Calculated properties

[optB88-vdW//rev-vdW-DF2] CN adsorbed on Ir(100), 1.19 nm² cell: adsorbate formation energy, averaged over all adsorbates at 10.1/nm², with respect to CH4(g), NH3(g) and H2(g) = 2.41 eV, adsorbate formation energy, averaged over all adsorbates at 11.8/nm², with respect to CH4(g), NH3(g) and H2(g) = 2.70 eV, adsorbate formation energy, averaged over all adsorbates at 13.4/nm², with respect to CH4(g), NH3(g) and H2(g) = 2.89 eV